| Crystal | Space group | System | Theory | Remark | Result |
|---|---|---|---|---|---|
| wurtzite GaN | P63mc | Fe on Ga's site next to O on N's site, charge 0, spin 2, about Cs symmetry, nucleus: Ga with 4 N at 1.91 to 1.97 Å, 3.18 Å from the atom with the most spin, mean of 2 alike | r2SCAN on HSE06 geometries | the isotropic part lacks core polarization; in a test radical the isotropic part was over 25% off the all-electron value | isotropic hyperfine parameter a(⁶⁹Ga) 6.07 MHz; ⁶⁹Ga anisotropic hyperfine parameter b (A∥ = a + 2b) 0.66 MHz |
| pristine Rh(111) slab | - | band of the symmetric C-H stretch of CH3 bonded to Si (3 modes per cell) at the reacting site after the step SiMe3(NMe2) → SiMe3* + NMe2*, supercell cross-section 1.0 nm² | rev-vdW-DF2 | such values missed their lab check in r2SCAN+rVV10; the product may have lower forms | intensity-weighted harmonic frequency ΣI_iω_i/ΣI_i 2899 1/cm |